Calculated properties

- amorphous phase of InGaZnO4 (270 K/ps quench), Ga atom (bonded to 4 O; 2.32 Å from the defect) at interstitial H (charge +1; as a hydroxyl; nearest metals Ga at 2.3 Å, Zn at 2.5 Å, Zn at 2.6 Å, Ga at 2.6 Å and Zn at 2.8 Å): HSE06 on r2SCAN geometries (remark: such values missed their lab check; a learned potential made the glass; includes a lasting rearrangement of the glass) ⁷¹Ga C_Q 13.0 MHz